LDA run on orthorhombic SiTi (space group Cmmm, orthorhombic), biaxial ε_∥ = -1.5%, (001) plane (remark: without LO-TO splitting) finished: top optical phonon = 370 cm-1
SevenNet-0 (machine-learned potential) run on CaGeCO (space group R3m) (remark: doubtful: it relaxed to a cell whose proportions differ from the given one's by over 8%; without LO-TO splitting) finished: top optical phonon = 723 cm-1